Simulation summary

Formula & System & Theory & Remark & Result \\
\hline
α-cristobalite SiO$_{2}$(101) slab bearing 4.9 single silanols (≡Si-OH) per square nanometer of surface & band of the Al-C stretch of CH3 bonded to Al (mixed with the antisymmetric Al-O stretch of O bonded to two Al and C; one mode per cell) at the reacting site after the step O-SiMe3* + [AlMe2(OiPr)]2 → O-Al2Me3(OiPr)2* + SiMe4 (earlier: SiMe3(NMe2) binds at O-H and loses NMe2 as HNMe2), 1.6 nm² cell & r2SCAN+rVV10 & the product may have lower forms & average interatomic distance in the bonds that stretch 1.949 Å; longitudinal interatomic force constant (Cartesian IFC) of the bond 12.5 eV/Å² \\
amorphous InGaZnO4 with 6.9 OH per nm² & band of the O-H stretch of weakly hydrogen-bonded OH bonded to two Zn (the lower in wavenumber of 2 such; one mode per cell) at the reacting site before the step O-MoO2Cl* + H2O → O-MoO2(OH)* + HCl (earlier: MoO2Cl2 binds at O-H and loses Cl as HCl), 1.2 nm² cell & GGA-PBEsol & one small patch, and a learned potential made the glass & average interatomic distance in the bonds that stretch 1.002 Å \\